Computed values

one-shot HSE06 on r²SCAN+rVV10 orbitals and geometries run on freestanding (011)-oriented ZrO₂ thin film 8 cation layers thick, cut from the ferroelectric orthorhombic Pca2_1 phase, polar axis c, at +1.5% biaxial strain, with 1 × (OH⁻ added on the positive face and H⁺ added on the negative face) per 39 Å² cell (remark: not checked against measurements; rough, as the bare film leaves this phase) finished: energy change from the bare film (per pair of charges put on the faces, taking up H2O, negative if favorable) = -0.569 eV
LDA on r²SCAN+rVV10 geometries run on a free-standing (101) film of 6 cation layers cut from polar orthorhombic (Pmn21) HfO2, indexed on a 3.4 × 5.1 × 3.8 Å cell, with 1 × (F⁻ added on the positive face and O replaced by F on the negative face) per 26 Å² cell (remark: not checked against measurements; includes the effect of the field from its faces' net charge; it may have no barrier to the lower form; rough, as the bare film leaves this phase; only metastable) finished: energy change from the bare film (per pair of charges put on the faces, taking up HF and giving off H2O, negative if favorable) = -0.943 eV
PBEsol on r²SCAN+rVV10 geometries run on freestanding (011)-oriented Hf₀.₅Zr₀.₅O₂ thin film 8 cation layers thick, cut from the ferroelectric orthorhombic Pca2_1 phase, polar axis c, Hf and Zr in alternate planes, with 3 H2O taken up on each face per 37 Å² cell (remark: the same calculation in r2SCAN+rVV10 missed its lab check; includes the effect of the field from its faces' net charge; rough, as the bare film leaves this phase) finished: energy change from the bare film (per H2O taken up, negative if favorable) = -1.052 eV